crystal, symmetry, case, experimental value, functional, remark, result
Zr5SiN8, I-4, -, -, PBE0@PBE, -, computed band gap 3.2 eV
GaP, P6_3mc, on the lattice of GaAs, -, PBEsol, -, mean distance to the nearest neighbour 2.449 Å; mean distance from the P site to its 4 nearest neighbours 2.453 Å
ScYN2, C2, -, -, PBE, -, bulk modulus 174 GPa
1T-PtS2, P-3m1, -, -, rVV10, -, shear modulus (Hill average) 36.31 GPa; Young's modulus (Hill average) 88.94 GPa; elastic constant C11 193.9 GPa; elastic constant C12 58.20 GPa; elastic constant C13 30.20 GPa
rocksalt KCl, -, -, "Poisson's ratio 0.278 (NaCl structure, polycrystal, 298 K, Voigt-Reuss-Hill average of single-crystal constants, from single-crystal elastic constants), longitudinal speed of sound 3.929 km/s (rock salt, single crystal, 298 K, Hill average of single-crystal elastic constants, ultrasonic pulse), transverse speed of sound 2.18 km/s (sylvite, isotropic polycrystalline average), Debye temperature 230 K (approximate)", PBE, -, Poisson's ratio (Hill average) 0.263; longitudinal speed of sound in a polycrystal 3.889 km/s; transverse speed of sound in a polycrystal 2.204 km/s; elastic Debye temperature 228.6 K
NbVN2, P-6m2, +3% biaxial strain in the (11-20) plane, -, PBEsol, -, density of states at the Fermi level 0.290 states/eV per atom; mean Fermi velocity 3.001 10⁵ m/s
Pb2AlTaO6, P4/mmm, +1% biaxial strain in the (001) plane, -, PBEsol, -, computed band gap 1.5 eV
antiperovskite InSc3N, Pm-3m, +1% biaxial strain in the (001) plane, -, PBE, -, density 4.828 g/cm³; mean distance to the nearest neighbour 2.427 Å; shortest distance from Sc to its first shell of neighbours 2.224 Å; longest distance from Sc to its first shell of neighbours 2.258 Å; strain normal to the (001) plane -0.494 %
ordered Ge0.25Si0.75O2, Cmmm, "+1.6% biaxial strain in the (001) plane, other dimensions held", -, PBE, -, computed band gap 3.6 eV
double perovskite MoFeCa2O6, -, +3% biaxial strain in the (010) plane, -, PBEsol, doubtful, computed smallest direct gap 0.251 eV
VFeN2Cl2, P-6m2, -2% uniaxial strain along [1-100], -, rev-vdW-DF2, -, volume 15 Å³/atom
ZrNiLi2O4, C2/m, -, -, PBE+U, -, largest spin moment on one atom 1.781 μB
W2GaCuO8, P2, -3% biaxial strain in the (001) plane, -, PET-MAD-S 1.6+D3(BJ) (machine-learned potential), -, "energy relative to the unstrained cell 15.88 meV/atom; mean in-plane stress, positive in tension -8.539 GPa"
Zr2Rh, I4/mcm, -2.25% biaxial strain in the (001) plane, -, r2SCAN, -, lowest optical phonon at the zone centre (negative if imaginary) 99.30 cm⁻¹
V2TiHfN4, P2/m, "+3% biaxial strain in the (001) plane, other dimensions held", -, PBEsol, -, mean distance to the nearest neighbour 2.134 Å; shortest distance from V to its first shell of neighbours 2.111 Å; longest distance from V to its first shell of neighbours 2.150 Å
ZnSiN2, P3m1, +1% uniaxial strain along [0001], -, LDA, -, "hole mass (harmonic mean over directions) 0.731 m_e; energy relative to the unstrained cell 1.240 meV/atom; uniaxial stress, positive in tension 3.900 GPa"